First-principles data

We ran r2SCAN on the magnesium iridium phosphide MgIr3P2 (space group C2/m) and found that its formation energy from the elements is -0.56 eV/atom. When ZrNbAl2 intermetallic (space group P4/mmm) is calculated with r2SCAN, the formation energy from the elements is -0.40 eV/atom. We ran r2SCAN on the scandium iridium indium silicide Sc2Ir5InSi2 (space group P4/mbm) and found that its formation energy from the elements is -0.90 eV/atom. We ran r2SCAN on Yb2CuOsO6 (space group C2/m) and found that its formation energy from the elements is -2.15 eV/atom. When La8CoPt2 intermetallic (space group C2/m) is calculated with r2SCAN, the formation energy from the elements is -0.48 eV/atom. We ran r2SCAN on PdCuGa intermetallic (space group C2/m) and found that its formation energy from the elements is -0.35 eV/atom. When SrCa2Mg3 intermetallic (space group P4/mmm) is calculated with r2SCAN, the formation energy from the elements is -0.07 eV/atom. When Rb3IBrF (space group C2/m) is calculated with r2SCAN+rVV10, the formation energy from the elements is -2.14 eV/atom. We ran r2SCAN+rVV10 on Br5ClK2Re (space group I4mm) and found that its formation energy from the elements is -1.25 eV/atom. We ran r2SCAN+rVV10 on BrI2Li (space group P1) and found that its formation energy from the elements is -0.82 eV/atom. When Na2FeU2(C2O4)6·4H2O (space group P-1) is calculated with r2SCAN+U, the formation energy from the elements is -1.59 eV/atom. When CaPtZnGa2 intermetallic (space group Imm2) is calculated with r2SCAN, the formation energy from the elements is -0.66 eV/atom. We ran r2SCAN+U+rVV10 on the cesium calcium manganese chloride CsCaMnCl5 (space group C2/c) and found that its formation energy from the elements is -2.19 eV/atom. When the yttrium tin bismuth selenide Y6Sn2BiSe3 (space group C2/m) is calculated with r2SCAN+rVV10, the formation energy from the elements is -1.51 eV/atom. When Br2CCaN2Yb (space group Cm) is calculated with r2SCAN, the formation energy from the elements is -1.54 eV/atom. When the magnesium nickel chromium oxide Mg30NiCrO32 (space group P4/mmm) is calculated with r2SCAN+U, the formation energy from the elements is -2.94 eV/atom. When NaCoCrF6 (space group P-31c) is calculated with r2SCAN+U, the formation energy from the elements is -2.83 eV/atom. When C6H16GeI2P2 (space group P-1) is calculated with r2SCAN+rVV10, the formation energy from the elements is -0.22 eV/atom. We ran r2SCAN on Ca2Au3Zn4Al intermetallic (space group P-4m2) and found that its formation energy from the elements is -0.50 eV/atom. We ran r2SCAN on Y2RhZn intermetallic (space group Amm2) and found that its formation energy from the elements is -0.62 eV/atom. When the barium indium lead hydride BaInPbH (space group P3m1) is calculated with r2SCAN+rVV10, the formation energy from the elements is -0.55 eV/atom. When tetragonal Fe8O23Sr8 is calculated with r2SCAN+U, the formation energy from the elements is -2.28 eV/atom. When double perovskite AgBr6Cs2Tl is calculated with r2SCAN+rVV10, the formation energy from the elements is -1.22 eV/atom. We ran r2SCAN+U on the calcium manganese oxide Ca2MnO3 (space group I4/mmm) and found that its formation energy from the elements is -2.83 eV/atom. We ran r2SCAN on Au8ZnAl2 intermetallic (space group C2/m) and found that its formation energy from the elements is -0.19 eV/atom. When Sr2In6Sn (space group P-3m1) is calculated with r2SCAN, the formation energy from the elements is -0.40 eV/atom. When F2K2O5Pa2 (space group I4/mmm) is calculated with r2SCAN, the formation energy from the elements is -3.49 eV/atom. When the lithium lanthanum germanide LiLaGe2 (space group Pnma) is calculated with r2SCAN, the formation energy from the elements is -0.78 eV/atom. We ran r2SCAN on MnNi3Al4 intermetallic (space group P4/mmm) and found that its formation energy from the elements is -0.58 eV/atom. When Ca7Ag3N2 (space group Cmmm) is calculated with r2SCAN, the formation energy from the elements is -0.56 eV/atom. When CsLuP2S6 (space group P-1) is calculated with r2SCAN+rVV10, the formation energy from the elements is -1.11 eV/atom. When Ba14SrIr (space group Imm2) is calculated with r2SCAN, the formation energy from the elements is 0.00 eV/atom.